formula	space group	system	method	remark	result
Ba6Mg6As5PH6	P31m, No. 157	-	PET-MAD-S 1.6 (machine-learned potential)	-	E_form -0.98 eV atom⁻¹
ordered Hg0.25Zn0.75S (11-20)	P3m1, No. 156	d_slab = 5.8 Å	DFT (LDA)	doubtful: it includes the strain energy of another functional's geometry	surface energy 0.52 J m-2
yttrium rhodium phosphide (YRh3P)	I4mm, No. 107	(100) slab, d_slab = 7.9 Å	DFT-HSE06	doubtful: it includes the strain energy of another functional's geometry	surface energy 1.75 J m-2
ordered Sn0.25Ge0.75 (100)	C2, No. 5	16.7 Å slab, dangling bonds saturated with H	DFT-PBEsol	-	valence band maximum below the vacuum level 4.28 eV
SnPt3S4Se4	P3m1, No. 156	neutral S on the Pt site (site 2 of 3), 48-atom simulation cell, with respect to the elemental phases	r2SCAN+rVV10	-	formation enthalpy 2.15 eV
Ti-Zn-Al compound Ti2ZnAl3	P63/mmc, No. 194	-	BEEF-vdW	-	DOS within ~0.4 eV of EF 0.677 states/eV per atom
InAlBSb3	Cm, No. 8	-	WC	-	DOS within ~0.4 eV of EF 0.080 states/eV per atom
Ni-Fe compound Ni3Fe	P4/nmm, No. 129	(100) slab, d_slab = 3.7 Å	PBEsol+DMFT	-	long-time d-shell moment in the paramagnet (maximum over sites) 2.597 μB; maximum instantaneous local moment of a d shell 2.809 μB
Ru-Pt-Ni-Al compound Ru2PtNiAl4	P4/mmm, No. 123	-	PET-OMat-S (machine-learned potential)	-	E_form -0.79 eV atom⁻¹
iron thiochromite (001)	C2/m, No. 12	d_slab = 10.2 Å	HSEsol	-	magnetization M 1.00 μB/atom
indium gallium nitride (InGa5N6)	C2, No. 5	(100) slab, d_slab = 9.7 Å	DFT-PBEsol	-	CBM depth below vacuum 4.62 eV
cesium potassium platinum oxide (CsKPt2O4)	Amm2, No. 38	(010) slab, d_slab = 5.1 Å	DFT-HSE06	-	E_vac − EF 3.21 eV
Ca-Ag-Ga compound Ca2AgGa5	Cmcm, No. 63	-	HISS	-	DOS within ~0.4 eV of EF 0.246 states/eV per atom
Mg4PdPtH8	Cmmm	-	DFT-HSE06	doubtful: it includes the strain energy of another functional's geometry	E_form -0.29 eV atom⁻¹
titanium nickel silicide (Ti2Ni3Si4)	P-3m1, No. 164	(11-20) slab, d_slab = 7.6 Å	DFT-r2SCAN	-	average nearest-neighbour interatomic distance 2.306 angstrom; geometric slab thickness excluding atomic radii 5.877 angstrom; smallest interatomic separation 2.268 angstrom
Zr-Pt-Ag compound ZrPt6Ag	P4/mmm, No. 123	neutral vacancy on the Pt sublattice (next to 4 Ag and 8 Pt), 32-atom simulation cell, with respect to the elemental phases	MS2	doubtful: it includes the strain energy of another functional's geometry	formation enthalpy 1.84 eV
Mg-Sc-Ir compound MgSc3Ir2	P4/mmm, No. 123	(110) slab, d_slab = 4.4 Å	rev-vdW-DF2	doubtful: it includes the strain energy of another functional's geometry	surface energy 1.42 J m-2
sodium lithium strontium phosphide (Na2Li2SrP2)	R-3m, No. 166	substitutional Ni on the Li site, 1 in every 14 substituted	r2SCAN+rVV10	-	net μ_spin per cell 1 μB; largest single-site spin moment (m_max) 0.713 μB
bismuth selenide iodide	P21/m, No. 11	substitutional Te on the I site, 1 in every 8 substituted	rVV10	doubtful	net μ_spin per cell 0.333 μB; largest single-site spin moment (m_max) 0.108 μB
barium strontium arsenide (Ba3SrAs)	R-3m, No. 166	substitutional La on the Ba site, 1 in every 21 substituted	DFT-PBEsol	-	DOS within ~0.4 eV of EF 1.274 states/eV per atom
calcium copper antimonide (CaCuSb)	P63/mmc, No. 194	(11-20) slab, d_slab = 8.8 Å	DFT-r2SCAN	-	theoretical direct band gap 1.016 eV
Ti-Au-Zn compound TiAuZn2	Fm-3m, No. 225	(110) slab, d_slab = 4.4 Å	DFT-PBEsol	-	E_vac − EF 4.26 eV
double perovskite LiLa2ReO6	-	-	DFT-r2SCAN	-	E_form -2.86 eV atom⁻¹
Sr-Au-Al compound Sr2Au2Al	Fdd2, No. 43	(100) slab, d_slab = 8.1 Å	DFT-PBEsol	-	E_vac − EF 3.00 eV